| crystal | space group | system | functional | result |
|---|---|---|---|---|
| YNi2Al | P63/mmc | on the lattice of ScNi2Al | DFT (r2SCAN) | average nearest-neighbor distance 2.469 Å; mean distance d_avg of the 8 nearest atoms from the Y site 2.706 Å |
| MgRh₅ | No. 155 | under biaxial strain of +2.4% in the (0001) plane, other dimensions fixed | DFT (r2SCAN) | wavenumber of the lowest-lying optical phonon at the Brillouin zone centre (negative if imaginary) 70.53 1/cm |
| Zn₃S₂Se | No. 160 | (0001) in-plane biaxial strain of +4.5% | DFT (r2SCAN) | lattice parameter a 4.046 Å; unit-cell edge length c 27.83 Å; density 4.284 g cm⁻³; average nearest-neighbor distance 2.376 Å; smallest first-neighbour distance of selenium 2.466 Å; largest Se–ligand distance in the first coordination shell 2.469 Å |
| W₅Al | No. 65 | - | DFT (PBEsol) | N(E) within ~0.2 eV of EF 0.812 states/eV per atom; intraband plasma frequency ωp (isotropic average) 3.975 eV; bulk resistivity × MFP, directional mean 11.77 10⁻¹⁶ Ω m² |